amorphous phase of In-Ga-Zn-O with 2:3:1 cation stoichiometry, O atom (bonded to 2 In and 1 Ga at 1.81 to 2.18 Å), pristine structure from quench run 7 / HSE06 on r2SCAN geometries (remark: such values missed their lab check; a learned potential made the glass) / ¹⁷O QCC (C_Q) 4.87 MHz
amorphous phase of In-Ga-Zn-O with 1:3:6 cation stoichiometry, O atom (bonded to 4 Zn; 2.19 Å from the defect) at an O vacancy with one H 3.6 Å away (charge -1; as H on metal; the missing O was bonded to 4 Zn; the metals nearest to the vacant site are Zn at 1.6 Å, In at 1.6 Å, Zn at 1.9 Å, Zn at 3.3 Å and Zn at 3.5 Å) / HSE06 on r2SCAN geometries (remark: such values missed their lab check; a learned potential made the glass; metals trap two of the electrons, and in HSE06 such forms are almost never as stable as charge +1) / ¹⁷O QCC (C_Q) 4.13 MHz
In-Ga-O in the amorphous phase (In:Ga at. ratio 2:1), O atom (bonded to 1 In and 2 Ga at 1.83 to 2.31 Å), pristine structure from quench run 4 / HSE06 on r2SCAN geometries (remark: such values missed their lab check; a learned potential made the glass) / ¹⁷O QCC (C_Q) 5.38 MHz
amorphous In-Ga-Zn oxide (In:Ga:Zn = 2:1:3), O atom (bonded to 2 In, 1 Ga and 1 Zn; 3.72 Å from the defect) at interstitial H (charge -1; as a hydroxyl; nearest metals In at 2.5 Å, In at 2.5 Å, Zn at 2.9 Å, In at 2.9 Å and Zn at 3.0 Å) / HSE06 on r2SCAN geometries (remark: such values missed their lab check; a learned potential made the glass; metals trap two of the electrons, and in HSE06 such forms are almost never as stable as charge +1; includes a lasting rearrangement of the glass) / ¹⁷O QCC (C_Q) -2.43 MHz
amorphous Ga-Zn oxide (Ga:Zn = 2:1), O atom (bonded to 2 Ga and 1 Zn; 3.72 Å from the defect) at interstitial H (charge +1; as a hydroxyl; nearest metals Ga at 2.4 Å, Ga at 2.5 Å, Zn at 2.5 Å, Ga at 2.6 Å and Ga at 3.4 Å) / LAK on r2SCAN geometries (remark: such values missed their lab check; a learned potential made the glass; includes a lasting rearrangement of the glass) / ¹⁷O QCC (C_Q) -4.95 MHz
amorphous In-Ga-Zn oxide (In:Ga:Zn = 5:1:6), O atom (bonded to 3 In at 2.05 to 2.16 Å), defect-free, quenched sample 5 / r2SCAN (remark: such values missed their lab check; a learned potential made the glass) / ¹⁷O QCC (C_Q) 5.62 MHz / electric-field-gradient (EFG) asymmetry η 0.37
amorphous phase of In-Ga-Zn-O with 1:2:1 cation stoichiometry, O atom (bonded to 1 In and 2 Ga; 2.78 Å from the defect) at an O vacancy (charge +2; the missing O was bonded to 2 Ga and 1 Zn; nearest metals Zn at 2.1 Å, Ga at 2.3 Å, Ga at 2.9 Å, Ga at 3.0 Å and Zn at 3.7 Å) / HSE06 on r2SCAN geometries (remark: such values missed their lab check; a learned potential made the glass) / ¹⁷O QCC (C_Q) 4.11 MHz
Ga-Zn-O in the amorphous phase (Ga:Zn at. ratio 5:1), O atom (bonded to 3 Ga; 2.01 Å from the defect) at an O vacancy with one H 2.1 Å away (charge -1; as H on metal; the missing O was bonded to 3 Ga; the metals nearest to the vacant site are Ga at 1.5 Å, Ga at 1.6 Å, Ga at 2.1 Å, Ga at 3.2 Å and Zn at 3.3 Å) / HSE06 on r2SCAN geometries (remark: such values missed their lab check; a learned potential made the glass; metals trap two of the electrons) / ¹⁷O QCC (C_Q) 3.20 MHz
amorphous Ga-Zn oxide (Ga:Zn = 1:5), O atom (bonded to 4 Zn; 3.00 Å from the defect) at interstitial H (charge -1; as H on metal; nearest metals Zn at 1.6 Å, Ga at 1.7 Å, Ga at 3.1 Å, Zn at 3.2 Å and Zn at 3.4 Å) / r2SCAN (remark: such values missed their lab check; a learned potential made the glass; usually not the lowest form at this charge; the sign means little, as η is near 1) / ¹⁷O QCC (C_Q) 3.31 MHz / electric-field-gradient (EFG) asymmetry η 0.90
a-InGaZnO<sub>4</sub> (low density, 4.75 g/cc), O atom (bonded to 2 In, 1 Ga and 1 Zn; to 1 In, 1 Ga and 1 Zn without the defect; 3.09 Å from the defect) at an O vacancy (charge 0; the missing O was bonded to 2 In and 1 Ga; nearest metals Ga at 1.4 Å, In at 2.0 Å, In at 2.0 Å, Ga at 3.1 Å and Zn at 3.1 Å) / HSE06 on r2SCAN geometries (remark: such values missed their lab check; a learned potential made the glass) / ¹⁷O QCC (C_Q) -3.24 MHz
amorphous In-Ga-Zn oxide (In:Ga:Zn = 4:1:1), O atom (bonded to 3 In and 1 Zn; 3.87 Å from the defect) at interstitial H (charge -1; as H on metal; nearest metals In at 1.8 Å, In at 3.1 Å, In at 3.4 Å, In at 3.5 Å and In at 3.5 Å) / HSE06 on r2SCAN geometries (remark: such values missed their lab check; a learned potential made the glass; usually not the lowest form at this charge; the sign means little, as η is near 1) / ¹⁷O QCC (C_Q) -1.95 MHz
In<sub>2</sub>O<sub>3</sub> in the amorphous phase, O atom (bonded to 4 In; 3.85 Å from the defect) at an O vacancy holding one H (charge -1; as H on metal; the missing O was bonded to 4 In; nearest metals In at 1.9 Å, In at 2.2 Å, In at 2.4 Å, In at 2.4 Å and In at 3.4 Å) / r2SCAN (remark: such values missed their lab check; a learned potential made the glass; it may ionize in a larger cell; metals trap two of the electrons, and in HSE06 such forms are almost never as stable as charge +1; includes a lasting rearrangement of the glass) / ¹⁷O QCC (C_Q) 3.14 MHz / electric-field-gradient (EFG) asymmetry η 0.61
Ga-Zn-O in the amorphous phase (Ga:Zn at. ratio 1:1), O atom (bonded to 3 Ga; 2.67 Å from the defect) at an O vacancy holding two H (charge 0; as two H on metals; the missing O was bonded to 2 Ga and 1 Zn; nearest metals Ga at 1.8 Å, Ga at 2.1 Å, Zn at 2.1 Å, Ga at 3.5 Å and Zn at 3.7 Å) / LAK on r2SCAN geometries (remark: such values missed their lab check; a learned potential made the glass) / ¹⁷O QCC (C_Q) 4.36 MHz
amorphous In-Ga oxide (In:Ga = 1:5), O atom (bonded to 3 Ga at 1.82 to 1.99 Å), defect-free, quenched sample 8 / r2SCAN (remark: such values missed their lab check; a learned potential made the glass) / ¹⁷O QCC (C_Q) 4.98 MHz / electric-field-gradient (EFG) asymmetry η 0.42
amorphous phase of In-Ga-Zn-O with 10:1:1 cation stoichiometry, O atom (bonded to 3 In; to 4 In without the defect; 3.84 Å from the defect) at an O vacancy (charge +2; the missing O was bonded to 2 In and 1 Ga; nearest metals Ga at 1.3 Å, In at 2.4 Å, In at 2.5 Å, Zn at 2.9 Å and In at 3.3 Å) / HSE06 on r2SCAN geometries (remark: such values missed their lab check; a learned potential made the glass; includes a lasting rearrangement of the glass) / ¹⁷O QCC (C_Q) 3.46 MHz
amorphous phase of In-Ga-Zn-O with 1:4:1 cation stoichiometry, O atom (bonded to 3 Ga; 3.77 Å from the defect) at interstitial H (charge +1; as a hydroxyl; nearest metals Ga at 2.4 Å, In at 2.8 Å, Ga at 2.8 Å, Ga at 3.0 Å and In at 3.1 Å) / HSE06 on r2SCAN geometries (remark: such values missed their lab check; a learned potential made the glass) / ¹⁷O QCC (C_Q) 5.17 MHz
amorphous phase of In-Ga-Zn-O with 3:2:1 cation stoichiometry, O atom (bonded to 3 In at 2.08 to 2.27 Å), pristine structure from quench run 7 / HSE06 on r2SCAN geometries (remark: such values missed their lab check; a learned potential made the glass) / ¹⁷O QCC (C_Q) 4.43 MHz
amorphous In-Ga-Zn oxide (In:Ga:Zn = 3:1:1), O atom (bonded to 2 In and 1 Ga at 1.89 to 2.18 Å), defect-free, quenched sample 5 / HSE06 on r2SCAN geometries (remark: such values missed their lab check; a learned potential made the glass) / ¹⁷O QCC (C_Q) 3.81 MHz
In-Zn-O in the amorphous phase (In:Zn at. ratio 1:2), O atom (bonded to 1 In and 3 Zn; 3.15 Å from the defect) at an O vacancy (charge 0; the missing O was bonded to 4 Zn; nearest metals Zn at 1.6 Å, Zn at 1.7 Å, Zn at 1.8 Å, Zn at 2.4 Å and Zn at 3.4 Å) / r2SCAN (remark: such values missed their lab check; a learned potential made the glass; the sign means little, as η is near 1) / ¹⁷O QCC (C_Q) 1.41 MHz / electric-field-gradient (EFG) asymmetry η 0.98
amorphous phase of In-Ga-Zn-O with 1:1:4 cation stoichiometry, O atom (bonded to 1 In and 3 Zn at 1.91 to 2.10 Å), pristine structure from quench run 6 / HSE06 on r2SCAN geometries (remark: such values missed their lab check; a learned potential made the glass) / ¹⁷O QCC (C_Q) 3.67 MHz
amorphous phase of In-Ga-Zn-O with 1:3:2 cation stoichiometry, O atom (bonded to 2 Ga and 1 Zn; 2.85 Å from the defect) at interstitial H (charge -1; as H on metal; nearest metals Ga at 1.6 Å, Zn at 2.3 Å, Zn at 2.4 Å, Ga at 2.7 Å and Zn at 3.1 Å) / LAK on r2SCAN geometries (remark: such values missed their lab check; a learned potential made the glass; usually not the lowest form at this charge; the sign means little, as η is near 1) / ¹⁷O QCC (C_Q) -3.92 MHz
amorphous In-Zn oxide (In:Zn = 1:1), O atom (bonded to 3 In and 1 Zn; 2.71 Å from the defect) at an O vacancy holding two H (charge 0; as two H on metals; the missing O was bonded to 3 In; nearest metals In at 1.9 Å, In at 2.3 Å, In at 2.4 Å, Zn at 3.2 Å and Zn at 3.3 Å) / LAK on r2SCAN geometries (remark: such values missed their lab check; a learned potential made the glass; includes a lasting rearrangement of the glass; the sign means little, as η is near 1) / ¹⁷O QCC (C_Q) 1.56 MHz
amorphous In-Ga oxide (In:Ga = 1:2), O atom (bonded to 1 In and 2 Ga; 3.10 Å from the defect) (the lower in coupling of 2 such) at an O vacancy (charge 0; the missing O was bonded to 2 In and 1 Ga; nearest metals Ga at 1.4 Å, In at 2.1 Å, In at 2.5 Å, Ga at 2.9 Å and Ga at 3.3 Å) / LAK on r2SCAN geometries (remark: such values missed their lab check; a learned potential made the glass) / ¹⁷O QCC (C_Q) 3.21 MHz
In-Zn-O in the amorphous phase (In:Zn at. ratio 2:1), O atom (bonded to 2 In and 2 Zn at 2.01 to 2.42 Å), pristine structure from quench run 7 / r2SCAN (remark: such values missed their lab check; a learned potential made the glass) / ¹⁷O QCC (C_Q) -4.46 MHz / electric-field-gradient (EFG) asymmetry η 0.26
amorphous phase of In-Ga-Zn-O with 2:1:2 cation stoichiometry, O atom (bonded to 1 In and 2 Ga; 3.97 Å from the defect) at interstitial H (charge -1; as H on metal; nearest metals In at 1.8 Å, In at 2.0 Å, Zn at 2.4 Å, Zn at 2.7 Å and In at 3.2 Å) / r2SCAN (remark: such values missed their lab check; a learned potential made the glass; usually not the lowest form at this charge) / ¹⁷O QCC (C_Q) 5.02 MHz / electric-field-gradient (EFG) asymmetry η 0.66
In-Ga-O in the amorphous phase (In:Ga at. ratio 1:1), O atom (bonded to 4 In; to 3 In without the defect; 3.82 Å from the defect) at interstitial H (charge +1; as a hydroxyl; nearest metals Ga at 2.3 Å, Ga at 2.5 Å, In at 2.7 Å, In at 2.8 Å and Ga at 3.3 Å) / r2SCAN (remark: such values missed their lab check; a learned potential made the glass; includes a lasting rearrangement of the glass; the sign means little, as η is near 1) / ¹⁷O QCC (C_Q) 2.50 MHz / electric-field-gradient (EFG) asymmetry η 0.90
In-Ga-O in the amorphous phase (In:Ga at. ratio 3:1), O atom (bonded to 4 In; 3.30 Å from the defect) at an O vacancy (charge 0; the missing O was bonded to 3 In and 1 Ga; nearest metals In at 1.5 Å, In at 2.4 Å, Ga at 2.5 Å, In at 2.6 Å and In at 2.8 Å) / r2SCAN (remark: such values missed their lab check; a learned potential made the glass; it may ionize in a larger cell; includes a lasting rearrangement of the glass) / ¹⁷O QCC (C_Q) 1.51 MHz / electric-field-gradient (EFG) asymmetry η 0.84
Ga<sub>2</sub>O<sub>3</sub> in the amorphous phase, O atom (bonded to 3 Ga; 3.54 Å from the defect) at interstitial H (charge -1; as a hydroxyl; nearest metals Ga at 2.5 Å, Ga at 2.5 Å, Ga at 2.7 Å, Ga at 3.2 Å and Ga at 3.2 Å) / HSE06 on r2SCAN geometries (remark: such values missed their lab check; a learned potential made the glass; metals trap two of the electrons) / ¹⁷O QCC (C_Q) 5.77 MHz
In-Zn-O in the amorphous phase (In:Zn at. ratio 5:1), O atom (bonded to 4 In; to 3 In without the defect; 3.18 Å from the defect) at an O vacancy (charge +2; the missing O was bonded to 3 In; nearest metals In at 1.9 Å, In at 2.1 Å, In at 3.0 Å, In at 3.6 Å and In at 3.7 Å) / LAK on r2SCAN geometries (remark: such values missed their lab check; a learned potential made the glass; includes a lasting rearrangement of the glass) / ¹⁷O QCC (C_Q) 2.39 MHz
Ga-Zn-O in the amorphous phase (Ga:Zn at. ratio 1:2), O atom (bonded to 1 Ga and 2 Zn; 3.47 Å from the defect) at an O vacancy (charge 0; the missing O was bonded to 1 Ga and 2 Zn; nearest metals Zn at 1.3 Å, Ga at 1.6 Å, Zn at 1.7 Å, Zn at 3.4 Å and Ga at 3.5 Å) / HSE06 on r2SCAN geometries (remark: such values missed their lab check; a learned potential made the glass) / ¹⁷O QCC (C_Q) 5.27 MHz
amorphous phase of In-Ga-Zn-O with 2:1:1 cation stoichiometry, O atom (bonded to 1 In, 1 Ga and 1 Zn; 2.63 Å from the defect) at an O vacancy (charge +2; the missing O was bonded to 3 In and 1 Zn; nearest metals In at 2.2 Å, In at 2.4 Å, In at 2.4 Å, Zn at 2.9 Å and Ga at 3.5 Å) / LAK on r2SCAN geometries (remark: such values missed their lab check; a learned potential made the glass; includes a lasting rearrangement of the glass) / ¹⁷O QCC (C_Q) 4.22 MHz
In-Zn-O in the amorphous phase (In:Zn at. ratio 1:3), O atom (bonded to 4 Zn; 3.25 Å from the defect) at interstitial H (charge -1; as a hydroxyl; nearest metals Zn at 2.4 Å, Zn at 2.7 Å, Zn at 2.7 Å, In at 2.8 Å and In at 2.9 Å) / r2SCAN (remark: such values missed their lab check; a learned potential made the glass; it may ionize in a larger cell; metals trap two of the electrons, and in HSE06 such forms are almost never as stable as charge +1; includes a lasting rearrangement of the glass) / ¹⁷O QCC (C_Q) -1.59 MHz / electric-field-gradient (EFG) asymmetry η 0.41